DFT results

non-crystalline Ga-Zn oxide of metal composition Ga:Zn = 5:1, H atom (neighbours Ga at 1.68 Å (which has 4 O), Zn at 1.79 Å (3 O); nearest O at 2.45 and 2.63 Å; H at 2.29 Å) at an O vacancy holding two H (charge 0; as two H on metals; the missing O was bonded to 2 Ga and 2 Zn; nearest metals Zn at 1.8 Å, Ga at 2.0 Å, Ga at 2.1 Å, Zn at 2.3 Å and Ga at 3.3 Å) by r2SCAN (remark: such values missed their lab check, which had only other elements; a learned potential made the glass) → ²H quadrupole coupling constant C_Q 0.072 MHz, electric-field-gradient (EFG) asymmetry η 0.10
an isolated pair of neutral C and Ir atoms, lowest electronic state found, relative to the separate atoms by scalar-relativistic ωB97M-V (remark: not checked against measurements) → V(r = 0.2 Å) 7286.0 eV, V(r = 0.25 Å) 4468.2 eV, V(r = 0.3 Å) 2920.5 eV, V(r = 0.35 Å) 1968.1 eV, V(r = 0.4 Å) 1361.5 eV, V(r = 0.45 Å) 968.4 eV